We ran r2SCAN+rVV10 on a free-standing ZrO2 slab (parent phase: polar orthorhombic Pca21, orientation: (111), cation layers: 5) (polar c axis, coverage of 2 H2O per 46 Å² on each face) (remark: not checked against measurements; includes the effect of the field from its faces' net charge; it may have no barrier to the lower form; only metastable) and found that its excess stress per surface in the direction of the 7.17 Å cell edge (positive values tensile) is 0.33 N/m, its excess in-plane normal force per unit width per face perpendicular to the 7.17 Å cell edge (positive in tension) is 0.59 N/m and its per-face excess shear stress magnitude along the 7.17 Å cell vector is 0.51 N/m.